DFT results

Q: What does DFT-r2SCAN give for an O atom (bonded to 3 In; 3.27 Å from the defect) at an O vacancy holding one H (charge -1; as H on metal; the missing O was bonded to 1 In, 1 Ga and 1 Zn; nearest metals Zn at 1.5 Å, Ga at 1.9 Å, In at 2.2 Å, Zn at 2.7 Å and In at 3.1 Å) in low-density a-InGaZnO4 (ρ = 5.24 g/cm³) (remark: not checked against measurements; a learned potential made the glass; metals trap two of the electrons, and in HSE06 such forms are almost never as stable as charge +1; without the cell's charged background, about 0.2 eV higher per unit of positive charge; with the core hole its sign may differ)?
A: The O 1s BE shift (initial state only) vs. mean O BE of the defect-free film is -0.76 eV and the change in the atom's initial-state O 1s binding energy on introducing the defect is -0.01 eV.